Simulation summary

monoclinic ordered Sn0.5Si0.25Ge0.25O2 in C2, no. 5 / WC / calculated energy gap 2.66 eV
cubic WAl12 in Im-3, no. 204, La on the W site (La(W)), 1 in 4 / r2SCAN+SOC / electronic DOS in a window of about ±0.4 eV centered on the Fermi energy 0.390 states/eV per atom
orthorhombic tungsten monophosphide, (110) slab, 7.0 Å film / PBEsol / E_vac − E_F 4.67 eV
PdAu2Zn2 in R-3m, neutral Pd vacancy, 35-atom cell / r2SCAN / electronic DOS in a window of about ±0.4 eV centered on the Fermi energy 0.246 states/eV per atom